Simulation summary

The (114) facet of Co4Mn3Si (I4/mmm) (Co4Mn3Si termination above Co4Mn3Si) was studied in r²SCAN, where its sphere-integrated magnetic moment of the topmost cobalt atoms equals 1.61 μB and its sphere-integrated magnetic moment of the topmost manganese atoms equals 3.59 μB.
Within r²SCAN+U, the (10-14) facet of Mn3ZnO7 (R-3) (O termination above O and Mn) is found to have a sphere-integrated magnetic moment of the topmost manganese atoms of 2.50 μB.
Within r²SCAN, the (10-1) facet of TaYbSr2O6 (P21/c) (O termination above O and O) is found to have a sphere-integrated magnetic moment of the topmost ytterbium atoms of 0.86 μB.
The (101) facet of AlGa4Fe (I4/mcm) (half a layer of Ga2Al termination above Ga) was studied in r²SCAN, where its sphere-integrated magnetic moment of the topmost iron atoms equals 2.25 μB.
Within r²SCAN, the (001) facet of Co2MgSi (P4/mmm) (half a layer of Mg termination above Co) is found to have a sphere-integrated magnetic moment of the topmost cobalt atoms of 0.60 μB.
The (010) facet of C18H14CuN8 (P-1) (N termination above C (out of CH), N, H, H, C, C, H (out of CH), C, C, CNH, H, C and C) was studied in r²SCAN+rVV10, where its sphere-integrated magnetic moment of the topmost copper atoms equals 0.69 μB.
The (110) facet of CrY4OS6 (Pmn21) (half a layer of Cr termination above 2 S) was studied in r²SCAN, where its sphere-integrated magnetic moment of the topmost chromium atoms equals 3.34 μB.
Within r²SCAN, the (110) facet of RuNb (P4/mmm) (RuNb termination above RuNb) is found to have a sphere-integrated magnetic moment of the topmost ruthenium atoms of 0.00 μB.
Within r²SCAN, the (010) facet of Co3Ge4 (C2/m) (Co3Ge4 termination above Co3Ge4) is found to have a sphere-integrated magnetic moment of the topmost cobalt atoms of 1.45 μB.
Within r²SCAN, the (111) facet of Pt3Co (Pm-3m) (Pt3Co termination above Pt3Co) is found to have a sphere-integrated magnetic moment of the topmost cobalt atoms of 2.30 μB and a sphere-integrated magnetic moment of the topmost platinum atoms of 0.25 μB.
The (100) facet of magnetite (iron(II,III) oxide) (half a layer of Fe termination above Fe2O4) was studied in r²SCAN, where its sphere-integrated magnetic moment of the topmost iron atoms equals 2.85 μB.
Within r²SCAN, the (132) facet of IrCu2O5 (C2/c) (Cu0.5O (out of IrCu2O5) termination above Cu1.5IrO4 (out of IrCu2O5) and IrCu2O5) is found to have a sphere-integrated magnetic moment of the topmost copper atoms of 0.02 μB.
Within r²SCAN, the (100) facet of Ni4Co5 (I4/mmm) (Co2Ni termination above CoNi2) is found to have a sphere-integrated magnetic moment of the topmost nickel atoms of 0.95 μB and a sphere-integrated magnetic moment of the topmost cobalt atoms of 2.11 μB.
The (010) surface of Ca2IrO4 (Cmmm) (ending in half a plane of IrO2 over O) was studied in r²SCAN, where its sphere-integrated magnetic moment of the topmost iridium atoms equals 0.35 μB.
The (100) facet of iron dinitride (Pnnm) (N termination above Fe) was studied in r²SCAN, where its sphere-integrated magnetic moment of the topmost iron atoms equals 2.52 μB.
Within r²SCAN+U, the (10-10) facet of hexagonal indium manganite (P63cm) (O termination above MnInO, O and MnInO3) is found to have a sphere-integrated magnetic moment of the topmost manganese atoms of 3.21 μB.
The (10-10) facet of IrMn3 (P63/mmc) (2 Mn termination above MnIr) was studied in r²SCAN, where its sphere-integrated magnetic moment of the topmost manganese atoms equals 4.00 μB.
Within r²SCAN+U, the (001) facet of UFeSr2O6 (P21/c) (half a layer of Sr2O2 termination above 2 O) is found to have a sphere-integrated magnetic moment of the topmost iron atoms of 3.34 μB.
Within r²SCAN, the (001) facet of ZnMnY2C (P4/mmm) (half a layer of MnZn termination above Y2C) is found to have a sphere-integrated magnetic moment of the topmost manganese atoms of 3.42 μB.
Within r²SCAN+rVV10, the (110) facet of MnY2Se4 (Fd-3m) (half a layer of YSe2 termination above YMnSe2) is found to have a sphere-integrated magnetic moment of the topmost manganese atoms of 4.29 μB.
Within r²SCAN, the (0001) surface of Fe2Ga3 (P-3m1) (ending in Ga over Fe) is found to have a sphere-integrated magnetic moment of the topmost iron atoms of 2.67 μB.
The (10-10) facet of 2H-cuprous ferrite (P63/mmc) (CuO2 termination above 2 Fe) was studied in r²SCAN+U, where its sphere-integrated magnetic moment of the topmost iron atoms equals 3.84 μB.
Within r²SCAN, the (10-10) surface of Dy3CoAlS7 (P63) (ending in S over S and Dy) (remark: 4f moments left out) is found to have a sphere-integrated magnetic moment of the topmost cobalt atoms of 2.41 μB.
The (111) surface of TiNb4 (Fmmm) (ending in Nb over Nb and Ti) was studied in r²SCAN, where its sphere-integrated magnetic moment of the topmost titanium atoms equals 0.82 μB.